Calculated properties

SnGaIn4Sc6 in I4/mmm was studied in LDA (remark: doubtful: it includes the strain energy of another functional's geometry), where its energy of mixing from Sc3In2Ga and Sc3In2Sn in the P4/mmm structure equals -0.014 meV/atom.